Computed values

Ta<sub>2</sub>NbVW<sub>2</sub>Mo<sub>2</sub> (Cmcm, no. 63)
functional: TM
remark: doubtful: it includes the strain energy of another functional's geometry
energy of mixing from TaNbWMo and TaVWMo in the Cmmm structure: 11.73 meV/atom

Ta<sub>4</sub>Nb<sub>3</sub>VW<sub>4</sub>Mo<sub>4</sub> (Amm2, no. 38)
functional: TM
remark: doubtful: it includes the strain energy of another functional's geometry
energy of mixing from TaNbWMo and TaVWMo in the Cmmm structure: 6.835 meV/atom